DFT results

Task: estimate the r2SCAN+rVV10 result for O2 adsorbed on TiN(111), with a full layer of NH in the places of the next N (coverage 1.08 per nm², intact) (remark: an idealized termination; a bond of the surface opens).
Answer: shortest bond from adsorbate O to surface Ti 1.84 Å and largest change in O-O bond length on adsorption 0.263 Å

Task: estimate the r2SCAN+rVV10 result for acetic acid adsorbed on fluorinated rutile TiO2(110), with 5.2 terminal F and 5.2 bridging F per nm² (non-dissociative adsorption, θ = 0.87 nm⁻²) (remark: the surface is metastable, as it has a lower form).
Answer: shortest bond from adsorbate O to surface Ti 2.09 Å, shortest hydrogen bond (O-H···F, from the adsorbate's H to the acceptor) 1.77 Å, largest change in C-O bond length on adsorption -0.051 Å, largest change in O-H bond length on adsorption 0.017 Å and largest change in C-C bond length on adsorption -0.015 Å

Q: What does optB88-vdW give for NO/C54-TiSi2(001), clean surface (non-dissociative adsorption, θ = 0.64 nm⁻²) (remark: the thin slab distorts; the surface is metastable, as it has a lower form; at best metastable, as a reacted form is lower in r2SCAN+rVV10)?
A: The shortest bond from adsorbate O to surface Ti is 1.94 Å.